Ag2ZnSnS3Te (Cm) / r2SCAN (remark: doubtful) / directional harmonic mean hole mass ⟨1/mh*⟩⁻¹ 0.256 m_e
SbP3N4 (Cm) / r2SCAN / ρ 3.651 g/cm³ / average distance from each atom to its closest neighbor 1.748 angstrom / cell parameter a 10.28 angstrom / cell length b 2.775 angstrom / c 9.201 angstrom / conventional unit cell angle β 110.2 degrees
SiSSe (Ima2) / MGGAC / directional harmonic mean hole mass ⟨1/mh*⟩⁻¹ 1.654 m_e
strontium yttrium hydride SrY2H8 (P4/mmm) / PBEsol (remark: without LO-TO splitting) / top zone-centre optical mode 1310 cm^-1